Simulation summary

InBr2 (space group Pnna) was studied in r²SCAN+SOC, where its computed widest band gap in the vicinity of the Fermi level equals 2.562 eV and its computed highest occupied to lowest unoccupied eigenvalue gap equals 2.562 eV. Within r²SCAN+rVV10, Ni$_6$InSb (space group #123) is found to have a mean density of states in a window of roughly ±0.4 eV centred on E$_F$ of 0.780 states/eV per atom. Ag replacing Co (Ag$_\text{Co}$) (12-fold site) in Co$_2$Al$_5$ (space group #194) (1 in 8) was studied in DFT-LDA (remark: doubtful: it includes the strain energy of another functional's geometry), where its ΔE$_{sub}$ equals 2.03 eV. The (110) surface of HfPd2In (space group P4/mmm) (7.1 Å film) was studied in HSE (remark: doubtful: it includes the strain energy of another functional's geometry), where its specific surface energy equals 1.22 J m-2.